Computed values

| formula | symmetry | case | theory | remark | result |
|---|---|---|---|---|---|
| polar orthorhombic (Pca21) Hf0.5Zr0.5O2 with Sr on 3.12% of the cation sites and compensating vacancies on 1.56% of the O sites | - | (001) film at -2% biaxial strain, one quasi-random Zr16Hf15SrO63 cell, uniform polarization reversal with oxygen crossing the cation planes, through Pbcm | DFT-PBEsol | not checked against measurements | switching barrier 128.5 meV per formula unit; energy of the reversed state relative to the start, with the dopants left in place 0.6 meV per formula unit; spontaneous polarization (half the charge switched along c) 63.9 μC/cm² |
| clean Rh(111) | - | band of the antisymmetric Ru-C stretch of CH bonded to two C and Ru (mixed with the skeletal bend at CH bonded to two C and Ru; 2 modes per cell) at the reacting site after the step RuCp2 → Ru(C5H5)* + C5H5*, in-plane cell area of 1.0 nm² | r²SCAN+rVV10 | not checked against measurements; the product may have lower forms | infrared intensity (per cell, field normal to the surface) 0.0 km/mol |
| amorphous gallium zinc oxide with an atomic Ga:Zn ratio of 2:1 | - | Ga atom (neighbours O at 1.81, 1.84 and 1.91 Å; H at 1.54 Å; nearest metal Zn at 3.03 Å; 1.54 Å from the defect) at an O vacancy holding one H (charge +1; as H on metal; the missing O was bonded to 2 Ga and 1 Zn; nearest metals Ga at 2.1 Å, Zn at 2.4 Å, Ga at 2.5 Å, Ga at 2.6 Å and Zn at 3.2 Å) | LAK ΔSCF on r²SCAN geometries | not checked against measurements; a learned potential made the glass; without the cell's charged background, about 0.2 eV higher per unit of positive charge | core-level Ga 2p binding-energy shift (relative to its element's mean in the defect-free film) 0.05 eV |
| the reaction Zr(CH3CH(CH2)CH3)Cl3* + H* → ZrCl3* + CH3CH(CH3)CH3* on Al-terminated D023-ZrAl3(110) | - | - | r²SCAN+rVV10//rev-vdW-DF2 | this method puts whole depositions too far uphill | reaction energy (each species adsorbed separately) 0.31 eV |
| hexagonal titanium boride (TiB$_{2}$) | P6/mmm | migration of the Mg interstitial | optB86b-vdW on r²SCAN geometries | not checked against measurements; may not be converged with the cell's size | solution energy at the highest saddle (against bulk Mg) 12.12 eV |
| bare W(110) | - | C atom (bonded to 2 H, N and C, and to W of the surface) of intact adsorbed Hf(NEtMe)4, coverage 0.67 per nm² | r²SCAN+rVV10 | - | shortest bond length C-H 1.09 Å; longest bond length C-H 1.14 Å; bond length C-N 1.47 Å; bond length C-C 1.52 Å; bond length C-W (to the surface) 2.73 Å; height above the adsorbate-free surface's top heavy atom 2.6 Å |
| aqueous conversion of [AsO2(HPO4)(OH)]²⁻ (tetrahedral, singlet, ligand bound by 1 phosphoryl O, protonated at phosphoryl O) to [AsO(HPO4)(OH)3]²⁻ (trigonal bipyramidal, singlet, ligand bound by 1 phosphoryl O, protonated at phosphoryl O) | - | balanced by liquid water; ligand, in any protonation state: phosphate | PBE0-D3(BJ)/SMD//B3LYP-D4 with no outer waters | not checked against measurements | standard Gibbs energy change at 25 °C 23.5 kJ/mol |
| hexagonal ZnO (P63mc) in which Bi substitutes for 1.39% of the Zn (dopant concentration 5.9×10²⁰ cm⁻³) | - | without spin-orbit coupling, periodic arrangement of neutral dopant atoms, undoped bulk r2SCAN cell dimensions | TASK on r²SCAN geometries | not checked against measurements | Fermi level above the conduction band edge (undoped host with as many electrons in jellium) 0.793 eV |
| Si–O bond cleavage in Si(OH)$_{2}$F-OSi(OH)$_{3}$ (a cluster model of SiO$_{2}$) by HF$_{2}$⁻ in aqueous solution | - | cluster-continuum, 1 added explicit waters, etchant at 1 M, addition–elimination via an adduct | r²SCAN-D4/SMD//B3LYP-D4 | this method missed its lab check; the change with temperature is unreliable; with so few waters the barrier may be far off | log10 of the Eyring rate per bond in s⁻¹ (80 °C, 1 mol/L of etchant) 7.2 |
| InN (10$\bar{1}$0) surface, otherwise clean | - | reaction OH* + H* → O* + H2(g) (elimination from an adsorbed fragment; the group's H leaves with the other site's H) at two bonded surface atoms (In-OH and N-H), A = 1.61 nm² per surface cell | HSE06-D3(BJ)//r²SCAN+rVV10 | not checked against measurements; the path's product lies well above the lowest; the surface rearranged as it relaxed | reaction energy (to the separated products) 5.15 eV |
| Hf(HCl)CpNCl adsorbed on Hf/N-terminated HfN(100) | - | - | rev-vdW-DF2 | some starts fell apart, so it may be short-lived | longest C-C bond length within the adsorbate 1.57 Å; longest Hf-Cl bond length within the adsorbate 2.95 Å; Cl-H bond length within the adsorbate 1.30 Å; Hf-N bond length within the adsorbate 1.91 Å |
| clean 2×1-reconstructed Si$_{0.5}$Ge$_{0.5}$(001) surface | - | band of the Si-H stretch of SiH2 bonded to C and Si (2 modes per cell) at the reacting site after the step SiH3CH3(g) → SiH2CH3* + H* (at the two atoms of one dimer (bare Si and bare Si)), in-plane cell area of 2.5 nm² | r²SCAN+rVV10 | the product may have lower forms | mean length of the stretching bonds 1.489 Å; Cartesian force constant between the bond's two atoms (along the bond) 16.2 eV/Å² |